- (H3O)Al(H5O2)F5·2H2O (space group No. 7): r2SCAN+rVV10 and r2SCAN ν of the strongest IR band 1029 cm-1, absolute infrared intensity of the most intense band 3277 km/mol, total infrared intensity 30511 km/mol, highest polar longitudinal optical phonon frequency 3520 cm-1
- MgInMoF6 (space group No. 163): r2SCAN+U and HSE06 ν of the strongest IR band 415 cm-1, absolute infrared intensity of the most intense band 894 km/mol, total infrared intensity 2507 km/mol, highest polar longitudinal optical phonon frequency 539 cm-1
- Zn2SiO5 (space group Imm2): r²SCAN ν of the strongest IR band 935 cm-1, absolute infrared intensity of the most intense band 664 km/mol, total infrared intensity 4018 km/mol, highest polar longitudinal optical phonon frequency 1113 cm-1
- Ca4GeS5 (space group No. 79): r²SCAN ν of the strongest IR band 235 cm-1, absolute infrared intensity of the most intense band 1042 km/mol, total infrared intensity 5129 km/mol, highest polar longitudinal optical phonon frequency 342 cm-1
- Ba2FeRuO6 (space group No. 225): r2SCAN+U and HSE06 ν of the strongest IR band 185 cm-1, absolute infrared intensity of the most intense band 10160 km/mol, total infrared intensity 16904 km/mol, highest polar longitudinal optical phonon frequency 680 cm-1
- alpha-CdSO4: r²SCAN ν of the strongest IR band 1039 cm-1, absolute infrared intensity of the most intense band 1073 km/mol, total infrared intensity 3660 km/mol, highest polar longitudinal optical phonon frequency 1230 cm-1
- NiTi4(PO4)6 (space group No. 148): r2SCAN+U and HSE06 ν of the strongest IR band 939 cm-1, absolute infrared intensity of the most intense band 12329 km/mol, total infrared intensity 52641 km/mol, highest polar longitudinal optical phonon frequency 1297 cm-1
- K2Cu(CO3)2 (space group No. 43): r2SCAN and HSE06 ν of the strongest IR band 1312 cm-1, absolute infrared intensity of the most intense band 2770 km/mol, total infrared intensity 6744 km/mol, highest polar longitudinal optical phonon frequency 1607 cm-1
- γ-Li3VO4: r²SCAN ν of the strongest IR band 804 cm-1, absolute infrared intensity of the most intense band 895 km/mol, total infrared intensity 4754 km/mol, highest polar longitudinal optical phonon frequency 954 cm-1
- Mg6ZrO8 (space group Fm-3m): r²SCAN ν of the strongest IR band 336 cm-1, absolute infrared intensity of the most intense band 8073 km/mol, total infrared intensity 9896 km/mol, highest polar longitudinal optical phonon frequency 710 cm-1
- K2UGeO6 (space group No. 84): r²SCAN ν of the strongest IR band 688 cm-1, absolute infrared intensity of the most intense band 1967 km/mol, total infrared intensity 6911 km/mol, highest polar longitudinal optical phonon frequency 870 cm-1
- YAlS3 (space group No. 62): r²SCAN ν of the strongest IR band 251 cm-1, absolute infrared intensity of the most intense band 705 km/mol, total infrared intensity 3555 km/mol, highest polar longitudinal optical phonon frequency 421 cm-1